{"compound": "w-AlN", "system": "substitutional lithium on the aluminum site neighboring substitutional scandium on the aluminum site, charge +1, spin 3/2, about Cs symmetry, nucleus: Al with 4 N at 1.87 to 1.89 Å, 3.81 Å from the atom with the most spin, mean of 2 alike", "method": "DD-PBE0 on HSE06 geometries", "remark": "the isotropic part lacks core polarization", "²⁷Al isotropic hyperfine coupling constant [MHz]": -8.60, "²⁷Al anisotropic hyperfine constant b (A∥ = a + 2b) [MHz]": 0.37}